DFT results

1. reaction Ni(CH2CHCH2)(Cp)* → Ni(cyclo[CCHCHCHCH])(CH2CHCH2)* + H* on Ni/Si-terminated NiSi(111) precovered with 2.6 H per nm², 1.16 nm² cell: rev-vdW-DF2 (remark: this method missed its lab check on clean surfaces' barriers; the layer rearranges into a higher form than its reference, and a lower one may exist) transition-state energy relative to the adsorbed reactant 0.96 eV, ETS(covered) − ETS(clean), both relative to the gas phase 0.58 eV
2. single Nb atom on suspended single-layer 1T-HfSe2 with one V_Se in the top face: RPBE on r2SCAN+rVV10 geometries (remark: the same calculation in r2SCAN+rVV10 missed its lab check) relative energy of the deepest site (zero: adatom on pristine sheet) -0.35 eV
3. non-crystalline Ga2O3, O atom (bonded to 3 Ga; 3.15 Å from the defect) (the higher in shift of 2 such) at an O vacancy holding two H (charge +2; as one H on metal and a hydroxyl; the missing O was bonded to 3 Ga; nearest metals Ga at 1.7 Å, Ga at 2.1 Å, Ga at 2.9 Å, Ga at 3.3 Å and Ga at 3.4 Å): r²SCAN (remark: not checked against measurements; a learned potential made the glass; without the cell's charged background, about 0.2 eV higher per unit of positive charge; with the core hole its sign may differ) initial-state oxygen 1s core-electron binding energy minus its mean value in the film without defects 0.24 eV, initial-state oxygen 1s core-electron binding energy minus that of the same atom without the defect 0.23 eV
4. the gas-phase protolysis AlH(CH3O)(CH3) + CH3OH → AlH(CH3O)2 + CH4: transition-state theory with Eckart tunneling on r2SCAN-D4//ωB97X-D3(BJ) (remark: the same calculation in ωB97M-V missed its lab check on rates; overstated, as the saddle lies below the reactants) log10 rate constant (cm3 molecule-1 s-1, 100 °C, high-P limit) -10.4, log10 rate constant (cm3 molecule-1 s-1, 200 °C, high-P limit) -11.3, log10 rate constant (cm3 molecule-1 s-1, 300 °C, high-P limit) -11.8, log10 rate constant (cm3 molecule-1 s-1, 400 °C, high-P limit) -12.1
5. monoclinic HfO2 (space group P21/c, No. 14), Hf-site Tc, charge -2, spin 1/2, about C1 symmetry: PBEsol on HSE06 geometries total hafnium spin population -0.01 electrons, total oxygen spin population 0.15 electrons, total technetium spin population 0.86 electrons
6. pre-reaction complex for the gas-phase abstraction reaction VCl4 + SiCl3 → VCl3 + SiCl4, triplet: ωB97X-D3(BJ) V–Cl distance (bond broken in the reaction) 2.12 Å, Mayer bond order of the V–Cl bond broken in the reaction 1.17, d(Si–Cl) for the bond formed by the reaction 3.89 Å, Mayer bond order (MBO) of the Si–Cl bond created during the reaction 0.00
7. amorphous As2Se3, one H2O molecule, at one cell's bottleneck, centred 1.99 Å from the nearest atom of the undisturbed glass, closest contact H to Se 2.32 Å: r2SCAN on r2SCAN+rVV10 geometries (remark: not checked against measurements; a learned potential made the glass; one of the path's saddles is unconfirmed, so the barrier may be too low; a lower path may be missing) ETS − E_gas for permeation (TS: highest point of the easiest path through the glass, gas: free-gas reference state) 0.51 eV, Ea for diffusion (highest transition state on the easiest route through the glass vs. the most stable site) 0.83 eV
8. bare wurtzite ZnO(10-10) surface, surface Zn atom (bonded to 3 O, and to O of the adsorbate; level with the adsorbate-free surface's top heavy atom) beside the adsorbed product of the step MeOH → OMe* + H* (MeOH dissociates at a bond to H), coverage 0.75 per nm²: r2SCAN+rVV10 (remark: the product may have lower forms) shortest Zn–O bond 1.94 Å, length of the longest zinc–oxygen bond 2.10 Å, distance from surface Zn to the bonded O atom of the adsorbate 1.95 Å
9. amorphous Ta2O5 with a surface OH density of 4.7 nm⁻², C atom (bonded to 2 O and C) of intact adsorbed acetic acid, coverage 0.79 per nm²: r2SCAN ΔSCF on r2SCAN+rVV10 geometries (remark: not checked against measurements; one small patch, and a learned potential made the glass; the surface is metastable, as it has a lower form; at best metastable, as a reacted form is lower; less sure, as electrons probably drifted into a level that the hole pulls down) C 1s CLS vs. the C site with 2 O and one C as bonded neighbors in gas-phase AcOH -1.08 eV, ΔBE_final-state(C 1s) vs. C bonded to 2 O and C in AcOH(g) -1.88 eV
10. transition state for conversion of SiHCl2OH and H2O into SiHCl(OH)2 and HCl by homogeneous vapor-phase protonolysis, singlet path: ωB97X-D3(BJ) imaginary frequency magnitude 190 cm⁻¹, Σq_Hirshfeld (atoms of reactant 1) -0.26 e
11. regular Ge-Ge bond decorated with 2 H near the Ge(001)/GeO2 interface, 1.1 Å into the Ge from interface 1: HSE06 (remark: one site in one model; the passivant doesn't stay bonded at the defect; its depth differs with its charge; not checked against measurements) energy released on binding 2 free H atoms, EF = E_VBM of Ge 4.43 eV
12. the gas-phase protolysis Hf(N(CH3)2)3Cp + CH3OH → Hf(N(CH3)2)2(CH3O)Cp + HN(CH3)2: ωB97X-D3(BJ) length of the newly formed Hf–O bond in the first product 1.95 Å, Hf-O Mayer BO (bond formed, product 1) 1.03, Hirshfeld charge q(Hf) in the first product 0.65 e, new H–N bond length in the second product 1.01 Å, BO_Mayer(H–N) of the new bond in product 2 0.98
13. As vacancy with added H near the interface of Al2O3 on cation-terminated In0.5Ga0.5As(001), 2.0 Å into the In0.5Ga0.5As from interface 1, the upper cation-terminated (001) face of In0.5Ga0.5As against Al2O3: TASK (remark: one site in one model; one charge is only metastable; the passivant doesn't stay bonded at the defect; includes a wider rearrangement of the stack; the same calculation in HSE06 missed its lab check) Et − Ev (0/-1), In0.5Ga0.5As 2.07 eV, Et − Ev (0/-2), In0.5Ga0.5As 1.34 eV
14. SZn (space group P63mc, No. 186), wurtzite structure, in tension along [10-10], other stresses relaxed: r²SCAN ε_trans along [-12-10] at ε_axial = +1% -0.4 %, ε_trans along [-12-10] at ε_axial = +2.5% -0.9 %, ε_trans along [-12-10] at ε_axial = +5% -1.7 %, ε_trans along [-12-10] at ε_axial = +7.5% -2.4 %, ε_trans along [-12-10] at ε_axial = +10% -3.0 %, ε_trans along [-12-10] at ε_axial = +12.5% -3.5 %
15. a shorted capacitor of wurtzite Al0.67Sc0.33N (0001) on W(110) and under Al(111), 8 cation planes thick, ordered alloy with zigzag chains of the rarer cation, bcc W and fcc Al strained to fit the film, abrupt single-domain model, polarized away from the top interface, at the interface that the polarization points toward: r2SCAN+rVV10 (remark: not checked against measurements; an electrode reconstructed) surface density of contacts between the film's Sc and the electrode's W 16.9 per nm², minimum Sc(film)–W(electrode) interatomic distance d_min 2.78 Å, average Sc(film)–W(electrode) contact distance 3.48 Å
16. unimolecular gas-phase decomposition of BH2(NiPr2) to BH2 + NiPr2: ωB97M-V//ωB97X-D3(BJ) (remark: not checked against measurements) 0 K bond dissociation energy 5.63 eV
17. O2 on 4H-SiC(000-1) terminated by one H atom per surface C atom, coverage 1.02 per nm², reacted: O2H (with H from the surface, on C): HSE06-D3//r2SCAN+rVV10 (remark: not checked against measurements; other products may be lower) reactive chemisorption energy, gas-phase reference (negative = exothermic) -0.20 eV
18. zinc-blende-type AlN alloyed with Li and Ta at cation fractions of 16.7% and 16.7%, respectively, stress-free, one quasi-random Al32Li8Ta8N48 cell: r2SCAN+rVV10 (remark: not checked against measurements) a lattice parameter 4.469 Å
19. bilayer of GaSe-type Ga2SSe (Se-Ga-Ga-S from the bottom) on HfS2 in AbC AbbA stacking, sites lettered from the bottom, anions in capitals, strained to a common lattice: LDA (remark: not checked against measurements) E_VBM − E_vac (top side) -6.180 eV, energy of the conduction band bottom with the top-side vacuum level set to zero -5.549 eV
20. tetragonal P4mm BaTiO3 (001) grown on a SrO-terminated SrRuO3(001) bottom electrode and capped with a Pt(001) top electrode, in short circuit, 17 cation planes thick, ending in TiO2, cubic perovskite SrRuO3 and fcc Pt strained to fit the film, abrupt single-domain model, polarized away from the top interface, reached by spontaneous reversal from the opposite polarity, planes counted from the interface that the polarization points away from: r2SCAN+rVV10 (remark: not checked against measurements) out-of-plane polar displacement of cations relative to anions in cation layer 1 0.04 Å, out-of-plane polar displacement of cations relative to anions in cation layer 2 0.12 Å, out-of-plane polar displacement of cations relative to anions in cation layer 3 0.13 Å, out-of-plane polar displacement of cations relative to anions in cation layer 4 0.12 Å, out-of-plane polar displacement of cations relative to anions in cation layer 5 0.13 Å, out-of-plane polar displacement of cations relative to anions in cation layer 6 0.11 Å
21. α-cristobalite SiO2(101) with 4.9 single silanols per nm², band of the rock of CH3 bonded to C (the highest in wavenumber of 3 such; 4 modes per cell) at the reacting site after the step O-H* + Mo(NtBu)2(NMe2)2 → O-Mo(NtBu)2(NMe2)* + HNMe2, 1.6 nm² cell: GGA-PBEsol (remark: not checked against measurements; the product may have lower forms) absolute IR intensity A per cell (E-field perpendicular to the surface) 2.2 km/mol
22. gas-phase dissociative ionization e⁻ + Sc(NMe2)3 → Sc(NMe2)2⁺ + NMe2 + 2 e⁻: ωB97M-V//ωB97X-D3(BJ) (remark: not checked against measurements) thermochemical threshold at 0 K 9.02 eV
23. the gas-phase oxidative addition CuI + CH4 → CuH(CH3)I: transition-state theory with Eckart tunneling on r2SCAN-D4//ωB97X-D3(BJ) (remark: the same calculation in ωB97M-V missed its lab check on rates; needs a change of spin, so may be far slower; may be far slower at low pressure; a path in another spin may be far faster) log10 of the high-pressure rate constant k∞ (cm³ molecule⁻¹ s⁻¹) on the triplet potential energy surface at T = 100 °C -48.8, log10 of the high-pressure rate constant k∞ (cm³ molecule⁻¹ s⁻¹) on the triplet potential energy surface at T = 200 °C -40.7, log10 of the high-pressure rate constant k∞ (cm³ molecule⁻¹ s⁻¹) on the triplet potential energy surface at T = 300 °C -35.4, log10 of the high-pressure rate constant k∞ (cm³ molecule⁻¹ s⁻¹) on the triplet potential energy surface at T = 400 °C -31.5
24. CoCp(CO)2 adsorbed on bare GaAs(110), coverage 0.74 per nm², intact: r2SCAN+rVV10 (remark: this method missed its lab check) E_ads (negative for stable adsorption) -0.78 eV